Simulation summary

Crystal, Case, Theory, Rh-O bond length (avg.) [Å], Shortest intermolecular C···H distance [Å], Shortest intermolecular O···H distance [Å], Smallest intermolecular H–H separation [Å]
solid Rh(C9H15O2)3 (C9H15O2 has SMILES CCCCC(C(C)=O)=C(C)[O-]), "hypothetical molecular crystal isostructural with its cobalt counterpart, space group P-1, 2 formula units per primitive cell", rev-vdW-DF2, 1.996, 2.63, 2.37, 2.15